Simulation summary

- Cs3S4I9 (P2): r2SCAN+rVV10 theoretical density 3.77 g/cm^3, energy above the convex hull of competing phases 55 meV per atom, cohesive energy per atom 2.39 eV per atom
- Pt2InSb (P-6m2): r2SCAN meta-GGA theoretical density 12.76 g/cm^3, energy above the convex hull of competing phases -1 meV per atom, cohesive energy per atom 4.65 eV per atom, N(E_F) 0.36 per eV per atom
- MoSi2-type Ti2Pd: r2SCAN meta-GGA theoretical density 7.03 g/cm^3, energy above the convex hull of competing phases -31 meV per atom, cohesive energy per atom 4.94 eV per atom, N(E_F) 0.58 per eV per atom
- LaRuPtSi2 (I-4m2): r2SCAN meta-GGA theoretical density 9.14 g/cm^3, N(E_F) 0.402 per eV per atom